Task: estimate the DFT (r2SCAN) result for monoclinic AgAlTe3Zn (No. 8).
Answer: lowest optical phonon at the zone centre (negative if imaginary) 35.26 cm⁻¹

Task: estimate the MACE-MPA-0 (machine-learned potential) result for triclinic Cd2Mg3S6Zn (No. 1).
Answer: volume 23.6 Å³ per atom

Q: What does SG4 give for chalcopyrite CdSb2Sn?
A: The volume is 34.1 Å³ per atom.

Q: What does hybrid DFT (HSE06) give for trigonal ZnO (zinc monoxide) (No. 156) (+2.4% biaxial (0001) strain at constant perpendicular cell length)?
A: The lowest optical phonon at the zone centre (negative if imaginary) is 63.84 cm⁻¹.

Task: estimate the PET-OMat-S (machine-learned potential) result for rhombohedral GeLa2Pd3 (No. 166) (remark: without LO-TO splitting).
Answer: highest zone-center phonon frequency 197 cm⁻¹

Task: estimate the DFT (LDA) result for rhombohedral GeO6Sc2Zn (No. 148).
Answer: formation energy -2.85 eV per atom

Task: estimate the PET-MAD-S 1.6+D3(BJ) (machine-learned potential) result for rhombohedral IrNaS2 (No. 166).
Answer: elastic constant C44 38.25 GPa, Poisson's ratio (Hill average) 0.262, longitudinal speed of sound in a polycrystal 4.419 km/s, transverse speed of sound in a polycrystal 2.511 km/s and elastic Debye temperature 321.6 K

Q: What does B3PW91 give for CdAlAsSe (R3m) (-3% biaxial strain in the (0001) plane, other dimensions held)?
A: The theoretical smallest direct gap is 2.440 eV.

Task: estimate the hybrid DFT (HSE06) result for tetragonal FeNi4Pt4 (No. 139).
Answer: net magnetic moment 0.97 μB per atom

Q: What does WC give for trigonal CGeSi6 (No. 156)?
A: The theoretical band gap is 0.00 eV.

Task: estimate the PET-MAD-S 1.6 (machine-learned potential) result for trigonal O6PbRaW (No. 149).
Answer: bulk modulus 77 GPa

Q: What does rev-vdW-DF2 give for trigonal CNP2Ta4 (No. 164) (at the lattice parameters of V4CP2N)?
A: The density of states within about 0.2 eV of the Fermi level is 0.391 states/eV per atom.

Q: What does PET-OMat-S (machine-learned potential) give for orthorhombic NbPd2 (No. 71) (-3% biaxial (100) strain at constant perpendicular cell length) (remark: without LO-TO splitting)?
A: The highest zone-center phonon frequency is 220 cm⁻¹.

Task: estimate the DFT (r2SCAN) result for monoclinic AgAsCl6Cs (No. 5).
Answer: lowest optical phonon at the zone centre (negative if imaginary) 23.56 cm⁻¹

Task: estimate the MACE-MPA-0 (machine-learned potential) result for hexagonal CsScTe2 (No. 194).
Answer: formation energy -1.26 eV per atom

Q: What does hybrid DFT (HSE06) give for trigonal Ge3SiSn2 (No. 156)?
A: The elastic constant C33 is 138.3 GPa, the elastic constant C44 is 38.90 GPa, the Poisson's ratio (Hill average) is 0.221, the Vickers hardness (empirical estimate) is 6.469 GPa, the longitudinal speed of sound in a polycrystal is 4.845 km/s and the transverse speed of sound in a polycrystal is 2.899 km/s.

Task: estimate the DFT-PBEsol result for triclinic AgGeHgNaSSe3 (No. 1) ((010) biaxial strain, ε = +2%).
Answer: volume 26.2 Å³ per atom

Task: estimate the AM05 result for cubic GeHfPd (No. 216).
Answer: formation energy -0.75 eV per atom

Q: What does r2SCAN+SOC give for monoclinic Lu3Sb2Se2Y (No. 8)?
A: The density of states within about 0.2 eV of the Fermi level is 0.379 states/eV per atom.

Q: What does r2SCAN+D3(BJ)-ATM give for monoclinic ClI2Rh (No. 12)?
A: The mean electron effective mass is 1.13 electron masses.

Task: estimate the hybrid DFT (HSE06) result for orthorhombic ordered Ge0.75Si0.25 (No. 51) ((010) biaxial strain, ε = -3%) (remark: doubtful).
Answer: theoretical smallest direct gap 0.568 eV

Task: estimate the optB88-vdW result for trigonal Hf3Pt2SSe9 (No. 156).
Answer: theoretical smallest direct gap 0.969 eV

Q: What does DFT-PBEsol give for orthorhombic Bi3Sc4Te (No. 65)?
A: The bulk modulus is 66 GPa.

Q: What does DFT (r2SCAN) give for hexagonal ordered BaZnSi0.5Ge0.5 (No. 187) (at the lattice parameters of Ba2Zn2SiSn)?
A: The mean distance to the nearest neighbour is 2.941 Å and the mean distance from the Ge site to its 3 nearest neighbours is 2.613 Å.

Task: estimate the MACE-MPA-0 (machine-learned potential) result for orthorhombic AsBa4BiO8 (No. 65) (ε_[100] = +1.5%, uniaxial).
Answer: lowest optical phonon at the zone centre (negative if imaginary) -53.92 cm⁻¹

Q: What does DFT-PBEsol give for Ag2SnGeAs2 (P1)?
A: The density is 6.862 g/cm³, the mean distance to the nearest neighbour is 2.511 Å, the lattice constant a is 4.789 Å, the lattice constant b is 4.881 Å, the lattice constant c is 6.584 Å and the mean distance from the Ag site to its 4 nearest neighbours is 2.577 Å.

Q: What does DFT-PBEsol give for orthorhombic AgO2Pd (No. 47) (+2% biaxial (001) strain at constant perpendicular cell length)?
A: The density of states within about 0.2 eV of the Fermi level is 0.427 states/eV per atom, the mean Fermi velocity is 3.294 10⁵ m/s, the energy relative to the unstrained cell is 8.746 meV/atom and the mean in-plane stress, positive in tension is 4.975 GPa.

Q: What does hybrid DFT (HSE06) give for orthorhombic PdSi (palladium monosilicide) (No. 63)?
A: The theoretical band gap is 0.00 eV.
Experiment gives PdSi (B31, Pnma) a band gap of 0 eV (a metal, no gap).

Task: estimate the DFT-PBEsol result for CuAl2-type AgIn2 (-3% biaxial (001) strain at constant perpendicular cell length) (remark: without LO-TO splitting).
Answer: highest zone-center phonon frequency 191 cm⁻¹

Task: estimate the PET-OMAD-S (machine-learned potential) result for trigonal Ca3STe2 (No. 164) (remark: without LO-TO splitting).
Answer: highest zone-center phonon frequency 253 cm⁻¹

Task: estimate the DFT (r2SCAN) result for orthorhombic CSi5Sn2 (No. 35) (remark: without LO-TO splitting).
Answer: highest zone-center phonon frequency 556 cm⁻¹

Task: estimate the PET-MAD-S 1.6 (machine-learned potential) result for rhombohedral CaSr2 (No. 166).
Answer: formation energy 0.02 eV per atom